{"compound": "CaMg2As2", "space_group": "P-3m1", "system": "interstitial As", "method": "r2SCAN with HSE06 band edges", "remark": "further charges may be stable", "zero-phonon line (ZPL) for electron capture at q = +1 [eV]": 1.09, "Franck–Condon relaxation energy on electron trapping by the +1 charge state [eV]": 0.38, "average phonon energy ⟨ħω⟩ for electron trapping at a defect of charge +1 [meV]": 25, "lower-bound Huang-Rhys factor for capture of an electron by the defect with charge +1": 15.2, "classical NMP barrier (e⁻ capture, initial charge state +1) [eV]": 0.33, "PL peak position for radiative electron capture by the +1 charge state [eV]": 0.71}
{"compound": "(112̄0)-oriented hexagonal Mg₈ZnN₆ surface", "space_group": "P6₃/mcm", "system": "top layer Mg₆N₃, then Mg₄Zn₂N₆", "method": "r²SCAN", "displacement of surface magnesium atoms away from the middle of the slab [angstrom]": -0.13, "displacement of surface nitrogen atoms away from the middle of the slab [angstrom]": -0.04}
{"compound": "(001)-oriented orthorhombic TiAsSe surface", "space_group": "Immm", "system": "top layer Se, then Ti", "method": "r²SCAN", "displacement of surface selenium atoms away from the middle of the slab [angstrom]": -0.42}
{"compound": "(100)-oriented monoclinic Ba₂Cu(BO₃)₂ surface", "space_group": "C2/m", "system": "top layer Ba, then O, from the bulk band edges", "method": "r²SCAN", "ionization potential (IP) [eV]": 3.58}
{"compound": "monoclinic CaFe₂Cl₆", "space_group": "C2/m", "method": "r2SCAN+U+rVV10", "single-layer total magnetization [μB per formula unit]": 8, "layer height h from lowest to highest nucleus [angstrom]": 2.82, "relaxation strain of the exfoliated layer [%]": 0.0, "center-to-center distance between adjacent layers in the bulk [angstrom]": 5.89, "shortest interlayer contact [angstrom]": 3.58}
{"compound": "Ca4AsPO", "space_group": "I4mm", "system": "Nd on Ca's site, site 2a at 0 0 0.35", "method": "r2SCAN with HSE06 band edges", "unpaired electron count excluding 4f shells at charge +1": 0.00, "unpaired electron count excluding 4f shells at charge 0": 1}
{"compound": "hexagonal boron nitride", "system": "N–Al complex (N_B–Al_B)", "method": "HSE06", "remark": "N_B(+2) may not be converged", "E_bind (Fermi level at the valence band maximum, > 0 is attractive) [eV]": 0.94}
{"compound": "hexagonal tungsten disilicide", "space_group": "P6₂22", "system": "W-site vacancy, in the growth limit that most favours this defect", "method": "r2SCAN with HSE06 band edges", "defect formation energy ΔHD,q (q = -4, EF = EV) [eV]": 2.12}
{"compound": "Ba2Cu2O3", "space_group": "C2/m", "system": "(001) surface, ending in O over Ba, from the bulk band edges", "method": "HSE06", "remark": "The ionisation energy lies outside the usual range, so it may be wrong", "electron affinity (EA) [eV]": -1.59}
{"compound": "C15 YIr₂", "method": "r²SCAN", "DOS at the Fermi level (SOC included) [per eV per atom]": 0.73, "atomization energy per atom with SOC [eV per atom]": 6.50}
{"compound": "(001)-oriented tetragonal InGaBi₂ surface", "space_group": "I4̄2d", "system": "top layer half a plane of Bi, then InGa", "method": "r2SCAN+rVV10", "displacement of surface bismuth atoms away from the middle of the slab [angstrom]": 0.09}
{"compound": "rhombohedral SrC₂O₂N₂ (strontium cyanate)", "space_group": "R3c", "system": "(112̄0) face, top layer O, then O and Sr, from the bulk band edges", "method": "r²SCAN", "electron affinity (EA) [eV]": 1.14}